Calculated properties

| Crystal | Symmetry | Case | Method | Remark | Result |
|---|---|---|---|---|---|
| monoclinic HfO2 | P21/c | La on Hf's site next to interstitial H, charge -2, C1 symmetry, local vibrational mode: the 2nd highest of 3 | DFT (r2SCAN) | - | Δω_harm (H→D at the defect) -342.4 cm⁻¹; ratio of harmonic wavenumbers before and after replacing the H atom in the defect with deuterium 1.379 |
| hexagonal La₂O₃ | - | Al_La-Hf_La, charge -1, C1 symmetry, local vibrational mode: the highest of 4 found about its light atoms, mainly a stretch of O-Al | DFT (r2SCAN) | its lab check passed, but had no case like this | ¹⁶O → ¹⁸O isotope shift of the harmonic frequency for an O atom 1.77 Å from the defect Al atom -20.6 cm⁻¹ |
| 4H-SiC | P63mc | Al on Si's site next to interstitial O, 4H polytype, charge +1, Cs symmetry, local vibrational mode: the highest of 4, mainly a stretch of C-O | DFT (r2SCAN) | - | change in harmonic vibrational frequency upon ¹⁸O labeling of the ¹⁶O atom of the defect -28.2 cm⁻¹; harmonic wavenumber shift on replacing ¹²C with ¹³C at a neighboring site 1.33 Å from the defect O atom -27.5 cm⁻¹ |
| wurtzite GaN | P6₃mc, no. 186 | B_Ga-O_N, charge +1, Cs symmetry, local vibrational mode: the 5th highest of 10, mostly of atoms other than the defect's B and O, in a phonon gap | DFT (r2SCAN) | its lab check passed, but had no case like this | change in harmonic vibrational frequency upon ¹⁸O labeling of the ¹⁶O atom of the defect -2.5 cm⁻¹ |
| wurtzite AlN | P6₃mc, no. 186 | B_Al-Si_Al, charge 0, C1 symmetry, local vibrational mode: the highest of 3, mainly a stretch of N-Si | DFT (r2SCAN) | - | harmonic vibrational frequency shift on substituting ³⁰Si for the defect's ²⁸Si -6.6 cm⁻¹; harmonic wavenumber shift Δν for ¹⁵N-for-¹⁴N substitution at one nitrogen atom 1.69 Å from the defect's silicon -21.5 cm⁻¹ |
| cubic BAs | F-43m | interstitial H, charge -1, C3v symmetry, local vibrational mode: the highest of 4, mainly a stretch of B-H | DFT (r2SCAN) | - | Δω_harm (H→D at the defect) -656.2 cm⁻¹; ratio of harmonic wavenumbers before and after replacing the H atom in the defect with deuterium 1.373; harmonic isotope shift for ¹¹B → ¹⁰B at a B atom 1.20 Å from the defect's H 7.1 cm⁻¹ |